{"compound": "YScAlN3", "space_group": "P3m1", "system": "+1.6% uniaxial strain along [1-100], other dimensions held", "method": "r2SCAN", "average nearest-neighbor distance [Å]": 2.226, "shortest Al–neighbor distance in the first coordination shell [Å]": 2.152, "maximum first-shell Al–neighbour separation r_max [Å]": 2.207}
{"compound": "LT-zirconium(IV) molybdate", "system": "biaxially strained by +1.6% in the (001) plane, cell otherwise fixed", "method": "r2SCAN", "average nearest-neighbor distance [Å]": 1.784, "shortest O–neighbor distance in the first coordination shell [Å]": 1.689, "maximum first-shell O–neighbour separation r_max [Å]": 2.060}
{"compound": "ordered PbZnS0.5Se1.5", "space_group": "Pm, No. 6", "system": "using the Pb2Cd2SSe3 cell parameters", "method": "PBEsol", "average nearest-neighbor distance [Å]": 2.618, "average Zn-site bond length (6 nearest neighbors) [Å]": 2.799}
{"compound": "AuPtY2", "space_group": "Amm2, No. 38", "system": "using the Y2PtCu cell parameters", "method": "r2SCAN", "average nearest-neighbor distance [Å]": 2.841, "average Au-site bond length (9 nearest neighbors) [Å]": 2.942}
{"compound": "Rb2MnGeS4", "space_group": "I-42m", "system": "on the lattice of Rb2MnSnS4", "method": "HSE06", "average nearest-neighbor distance [Å]": 2.555, "average Ge-site bond length (4 nearest neighbors) [Å]": 2.245}
{"compound": "Al2Ir", "space_group": "Pmmm, No. 47", "method": "r2SCAN", "remark": "doubtful", "average nearest-neighbor distance [Å]": 2.610, "a-axis lattice constant [Å]": 2.911, "b-axis length [Å]": 3.542, "lattice parameter c [Å]": 8.236}
{"compound": "TiZr2Si2", "space_group": "P4/mbm", "system": "on the lattice of TiTa2Si2", "method": "r2SCAN", "average nearest-neighbor distance [Å]": 2.483, "average Zr-site bond length (6 nearest neighbors) [Å]": 2.633}
{"compound": "zinc-blende CdSe", "space_group": "F-43m", "system": "-3% biaxial strain in the (110) plane, other dimensions held", "method": "HSE06", "average nearest-neighbor distance [Å]": 2.606, "shortest Cd–neighbor distance in the first coordination shell [Å]": 2.606, "maximum first-shell Cd–neighbour separation r_max [Å]": 2.610}
{"compound": "CdLaScZn", "space_group": "I-4m2, No. 119", "system": "using the MgLaScCd cell parameters", "method": "r2SCAN", "average nearest-neighbor distance [Å]": 3.263, "average Zn-site bond length (8 nearest neighbors) [Å]": 3.263}
{"compound": "Li3Cl2At", "space_group": "Imm2", "system": "+2.4% biaxial strain in the (001) plane, other dimensions held", "method": "r2SCAN", "average nearest-neighbor distance [Å]": 2.486, "shortest Li–neighbor distance in the first coordination shell [Å]": 2.398, "maximum first-shell Li–neighbour separation r_max [Å]": 2.465}
{"compound": "La3MgN", "space_group": "P4/mmm", "system": "on the lattice of La3ZnN", "method": "r2SCAN", "average nearest-neighbor distance [Å]": 2.594, "average Mg-site bond length (8 nearest neighbors) [Å]": 3.270}
{"compound": "Al3As4B3Sb2", "space_group": "P3m1, No. 156", "system": "biaxially strained by +1.5% in the (0001) plane, cell otherwise fixed", "method": "r2SCAN", "average nearest-neighbor distance [Å]": 2.305, "shortest Sb–neighbor distance in the first coordination shell [Å]": 2.278, "maximum first-shell Sb–neighbour separation r_max [Å]": 2.540}
{"compound": "LiSb3Ti2", "space_group": "P-4m2, No. 115", "system": "using the Ti2ZnSb3 cell parameters", "method": "r2SCAN", "average nearest-neighbor distance [Å]": 2.786, "average Li-site bond length (8 nearest neighbors) [Å]": 2.823}
{"compound": "In2P2S2Te5Se", "space_group": "P1", "system": "+1% uniaxial strain along [010], other dimensions held", "method": "r2SCAN", "average nearest-neighbor distance [Å]": 2.330, "shortest S–neighbor distance in the first coordination shell [Å]": 2.049, "maximum first-shell S–neighbour separation r_max [Å]": 2.051}
{"compound": "Pt2S8Se2Sn3", "space_group": "P3m1, No. 156", "system": "-1.5% strain along [11-20], no Poisson relaxation", "method": "r2SCAN+D3(BJ)", "average nearest-neighbor distance [Å]": 2.504, "shortest Pt–neighbor distance in the first coordination shell [Å]": 2.399, "maximum first-shell Pt–neighbour separation r_max [Å]": 2.485}
{"compound": "ordered Al0.25Ga0.75P0.5Sb0.5", "space_group": "C2, No. 5", "system": "biaxially strained by -3% in the (100) plane, cell otherwise fixed", "method": "r2SCAN", "average nearest-neighbor distance [Å]": 2.399, "shortest Sb–neighbor distance in the first coordination shell [Å]": 2.581, "maximum first-shell Sb–neighbour separation r_max [Å]": 2.598}
{"compound": "ordered Pb2GeSe0.5Te2.5", "space_group": "P3m1, No. 156", "system": "using the Pb4Sn2SeTe5 cell parameters", "method": "PBEsol", "average nearest-neighbor distance [Å]": 3.063, "average Ge-site bond length (6 nearest neighbors) [Å]": 3.036}
{"compound": "AuC2Nb4Zn", "space_group": "P-6m2, No. 187", "system": "using the Nb4AuAlC2 cell parameters", "method": "r2SCAN", "average nearest-neighbor distance [Å]": 2.356, "average Zn-site bond length (12 nearest neighbors) [Å]": 3.008}
{"compound": "Au4Bi2GeS", "space_group": "I-42m, No. 121", "system": "using the In4GeBi2S cell parameters", "method": "r2SCAN", "average nearest-neighbor distance [Å]": 2.694, "average Au-site bond length (4 nearest neighbors) [Å]": 2.789}
{"compound": "Au2PSe4", "space_group": "I-42m", "system": "on the lattice of Cu2PSe4", "method": "r2SCAN", "average nearest-neighbor distance [Å]": 2.302, "average Au-site bond length (4 nearest neighbors) [Å]": 2.506}
{"compound": "Rb2S2Te", "space_group": "Cmc21, No. 36", "system": "biaxially strained by +3% in the (001) plane, cell otherwise fixed", "method": "r2SCAN", "average nearest-neighbor distance [Å]": 2.848, "shortest Rb–neighbor distance in the first coordination shell [Å]": 3.472, "maximum first-shell Rb–neighbour separation r_max [Å]": 4.120}
{"compound": "FeInRh2", "space_group": "R-3m, No. 166", "system": "biaxially strained by +2% in the (0001) plane, cell otherwise fixed", "method": "r2SCAN", "remark": "not the ground state", "average nearest-neighbor distance [Å]": 2.691, "shortest In–neighbor distance in the first coordination shell [Å]": 2.695, "maximum first-shell In–neighbour separation r_max [Å]": 2.733}
{"compound": "Mo3Nb", "space_group": "Cmcm, No. 63", "system": "using the Ta3Nb cell parameters", "method": "r2SCAN", "average nearest-neighbor distance [Å]": 2.849, "average Mo-site bond length (8 nearest neighbors) [Å]": 2.860}
{"compound": "Al3N2P", "space_group": "P31m, No. 157", "system": "using the Ga3N2P cell parameters", "method": "r2SCAN", "average nearest-neighbor distance [Å]": 2.005, "d_avg (Al site to first-shell neighbours) [Å]": 2.039}
{"compound": "ordered Ga0.5Al0.5N", "space_group": "Pmmn, No. 59", "system": "shear strain of +4.5% between the [010] and [001] directions", "method": "r2SCAN", "average nearest-neighbor distance [Å]": 2.035, "shortest Ga–neighbor distance in the first coordination shell [Å]": 2.060, "maximum first-shell Ga–neighbour separation r_max [Å]": 2.118}
{"compound": "Zn3Pt6CoNi2", "space_group": "C2/m", "system": "on the lattice of Mg3Pt6CoNi2", "method": "PBEsol", "average nearest-neighbor distance [Å]": 2.648, "average Zn-site bond length (12 nearest neighbors) [Å]": 2.704}
{"compound": "AlGa2Mn3", "space_group": "Cmmm, No. 65", "system": "shear strain of +4.5% between the [010] and [001] directions", "method": "r2SCAN", "average nearest-neighbor distance [Å]": 2.599, "shortest Ga–neighbor distance in the first coordination shell [Å]": 2.593, "maximum first-shell Ga–neighbour separation r_max [Å]": 2.740}
{"compound": "Ni2Si", "space_group": "Pmmn", "system": "on the lattice of Ni2Ge", "method": "r2SCAN", "average nearest-neighbor distance [Å]": 2.318, "average Si-site bond length (11 nearest neighbors) [Å]": 2.514}
{"compound": "wurtzite zinc monoselenide", "space_group": "P63mc, No. 186", "system": "shear strain of +5.4% between the [11-20] and [1-100] directions", "method": "r2SCAN", "average nearest-neighbor distance [Å]": 2.439, "shortest Se–neighbor distance in the first coordination shell [Å]": 2.439, "maximum first-shell Se–neighbour separation r_max [Å]": 2.471}
{"compound": "Mo2Nb4Ti3", "space_group": "P-3m1, No. 164", "system": "using the Nb4W3Mo2 cell parameters", "method": "r2SCAN", "average nearest-neighbor distance [Å]": 2.749, "d_avg (Ti site to first-shell neighbours) [Å]": 2.931}
{"compound": "Ti2MoZr6N3", "space_group": "C2/m", "system": "-3% uniaxial strain along [010], other dimensions held", "method": "r2SCAN", "average nearest-neighbor distance [Å]": 2.116, "shortest Mo–neighbor distance in the first coordination shell [Å]": 2.062, "maximum first-shell Mo–neighbour separation r_max [Å]": 2.062}
{"compound": "CoNi2Ru3", "space_group": "Pmmm, No. 47", "system": "using the Fe3CoNi2 cell parameters", "method": "PBEsol", "average nearest-neighbor distance [Å]": 2.470, "average Ru-site bond length (12 nearest neighbors) [Å]": 2.479}